HISS run on an O vacancy near the interface of Al2O3 on Ge(001), 0.6 Å into the amorphous Al2O3 from interface 2, the lower (001) face of Ge against Al2O3, at a site bonded to 1 Al + 2 Ge (remark: one site in one model; one charge is only metastable; the same calculation in HSE06 missed its lab check) finished: transition level above valence band of Ge (0/-1) = 1.84 eV
TASK run on a Ge vacancy near the interface of pseudomorphic Ge on Si(001), 2.2 Å into the Ge from interface 1, at a site bonded to 4 Ge (remark: one site in one model; one charge is only metastable; the same calculation in HSE06 missed its lab check) finished: transition level above valence band of Ge (0/-1) = -0.08 eV
HSE06 run on germanium dangling bond back-bonded to three germanium atoms near the interface of GeO2 with Ge(110), located in Ge, interface 1 at a distance of 0.9 Å (remark: one site in one model; this method failed its lab check on Si and SiC) finished: transition level above valence band of Ge (0/-1) = 0.11 eV
HISS run on interstitial H in the HfO2/Ge(001) interface region, 1.2 Å into the Ge from interface 2, the lower (001) face of Ge against HfO2, bonded to 1 O at charge +1, bonded to 1 O at charge -1 (remark: one site in one model; includes a wider rearrangement of the stack; the H stays a proton, with its electrons on the stack's own atoms; its depth differs with its charge; the same calculation in HSE06 missed its lab check) finished: transition level above valence band of Ge (+1/-1) = 0.89 eV
TASK run on V_Ge near the SiO2/Ge(001) interface, Ge side of interface 1, 2.0 Å in, site bound to 4 Ge (remark: one site in one model; not converged with the cell's size; the same calculation in HSE06 missed its lab check) finished: transition level above valence band of Ge (0/-2) = 0.02 eV